DFT results

MoCl4* dissociation to MoCl3* + Cl* on NH/Mo(110) with 7.1 NH species/nm², 1.12 nm² cell | r²SCAN+rVV10//rev-vdW-DF2 (remark: the same calculation in rev-vdW-DF2 missed its lab check on clean surfaces' barriers; the layer rearranges into a higher form than its reference, and a lower one may exist; it may split as it lands; the layer has a lower arrangement that the search missed; the search may have missed a lower arrangement of the layer) | activation barrier from the adsorbed reactant 0.36 eV